[r2SCAN+U] FeLaBa2O5 in P2_1/c, no. 14: heat of formation = -2.9 eV/atom
[r2SCAN meta-GGA] UBeAcN3 in P2_1/m, no. 11: heat of formation = -1.4 eV/atom
[r2SCAN meta-GGA] PtNbTa in Fmm2, no. 42: heat of formation = -0.5 eV/atom
[r2SCAN meta-GGA] Li4CrTi3S8 in Cm: heat of formation = -1.5 eV/atom
[r2SCAN meta-GGA] Cu2Pt8Pd in C2/m, no. 12: heat of formation = -0.1 eV/atom
[r2SCAN meta-GGA] Sc4GeSe3 in Cmmm: heat of formation = -1.7 eV/atom
[r2SCAN+U] Ti2CeBaO5 in P4/mmm, no. 123: heat of formation = -3.2 eV/atom
[r2SCAN meta-GGA] Ca3InSn3 in C2/m: heat of formation = -0.6 eV/atom
[r2SCAN meta-GGA] InPtTi in P-62m, no. 189: heat of formation = -0.7 eV/atom
[r2SCAN+rVV10] C6H14ClNO6 in P2_1, no. 4: heat of formation = -0.4 eV/atom
[r2SCAN meta-GGA] AlLa2Si in Amm2, no. 38: heat of formation = -0.7 eV/atom
[r2SCAN meta-GGA] Al3AuSc6 in P2_1/m, no. 11: heat of formation = -0.5 eV/atom
[r2SCAN+rVV10] NbVSe4 in P2/m: heat of formation = -0.9 eV/atom
[r2SCAN+rVV10] C30H12F6N2O2S4 in P-1, no. 2: heat of formation = -0.2 eV/atom
[r2SCAN+U] InMn2O5 in Pbam, no. 55: heat of formation = -1.9 eV/atom
[r2SCAN meta-GGA] La4Sc in I4/mmm: heat of formation = 0.0 eV/atom